gas-phase reaction Co(acac)(cod) → Co(acac) + cod, acac: acetylacetonato, cod: 1,5-cyclooctadiene / PBE0-D3(BJ) (remark: not checked against measurements; the functionals disagree widely; a ground state's spin is unsure) / DH_298 (bond dissociation enthalpy): 208.0 kJ/mol / entropy of reaction, ΔS_rxn (T = 298 K, P = 1 bar): 189 J/(mol K)
silanol-terminated alpha-quartz SiO2(0001) (9.7 OH nm⁻², all geminal), ordered monolayer of the aminosilane C22H49NSi (O-H* + R-SiMe2(NMe2) → O-SiMe2R* + HNMe2, R = octadecyl) / r2SCAN+rVV10 on rev-vdW-DF2 geometries (remark: this kind of calculation missed its lab check) / surface density that minimises the energy per adsorbed molecule (1.95, 2.44 and 3.25 compared): 1.95 molecules/nm²
CCCC adsorbed on an aluminum-terminated γ-TiAl(110) slab / RPBE//rev-vdW-DF2 (remark: the same calculation in rev-vdW-DF2 missed its lab check) / formation energy referenced to gas-phase CH4 and H2: 6.92 eV
wurtzite AlN with La on 33.3% of the cation sites, (0001) film at -2% biaxial strain, one quasi-random Al32La16N48 cell / LDA (remark: not checked against measurements) / static dielectric constant perpendicular to c at fixed strain: 16.53 / κ33 (static, fixed strain): 18.28
gas-phase ion-pair formation e⁻ + ZrMe → Zr⁺ + CH3⁻ + e⁻ / PBE0-D3(BJ)//ωB97X-D3(BJ) (remark: not checked against measurements; a ground state's spin is unsure; an atom's spin-orbit lowering may be too small) / 0 K thermochemical limit for the reaction: 9.14 eV
Ta(HN(CH3)2)(N(CH3)2)N adsorbed on N-terminated ε-TaN(10-11) / rev-vdW-DF2 (remark: this method missed its lab check) / ΔE_form (ref. Ta(s), CH4(g), NH3(g), H2(g)): -0.45 eV
aqueous binding of C2O4²⁻ to [Sn(H2O)5]²⁺ yielding [Sn(C2O4)(H2O)2] + 3 H2O, ligand, in any protonation state: oxalate / ωB97M-V/SMD//B3LYP-D4 with no outer waters (remark: this method missed its lab check; the method's mean absolute error on like measurements is 8.1 log units) / binding constant expressed as log10 K at 25 °C: 21.3 / standard Gibbs energy of reaction (ΔrG°) at 25 °C: -121.7 kJ/mol
first transition state in the aqueous cleavage of the Si-N bond of Si(NHSiH3)(OSiH3)(OH)-NHSiH3 (a cluster model of silicon oxynitride) by F⁻, 3 further explicit waters, etchant at 1 mol/L, associative path; at this point: Si-F forms / ωB97M-V/SMD//B3LYP-D4 / Si(central)–N(leaving) Wiberg index: 0.73 / IAO-derived charge of the silicon center: 1.82 e / IAO atomic charge on the departing N atom: -1.18 e / Si-F Wiberg bond order (forming bond): 0.14